Computed values

At the HSE level, Fe on Ga's site next to interstitial H in β-Ga2O3 [C2/m] (charge 0, spin 2, on the Ga site with 6 O at a mean 2.00 Å, about C1 symmetry, nucleus: Fe with 6 O at 1.99 to 2.30 Å, part of the defect and with the most spin) (remark: transition-metal guests' couplings missed their lab check; the orbital term is left out, and may be large) shows a principal component of the ⁵⁷Fe hyperfine tensor (smallest in absolute value) of -8.02 MHz, a principal component of the ⁵⁷Fe hyperfine tensor (second largest in magnitude) of -24.2 MHz, a largest-magnitude principal component of A(⁵⁷Fe) of -27.2 MHz and a ⁵⁷Fe Fermi contact hyperfine term due to core spin polarization of -31.3 MHz.